First-principles data

## K5AuO2Te (P4/mmm)
BLYP results
electron effective mass: 1.00 m_0

## In4As3Bi (#215)
LAK results
V/N: 32.7 Å³ per atom

## MnPt7 (#139)
MACE-MPA-0 (machine-learned potential) results
heat of formation: -0.20 eV/atom

## Ba2PdCuAl6 (#166)
OFR2 results
mean density of states in a window of roughly ±0.2 eV centred on E_F: 0.286 states/eV per atom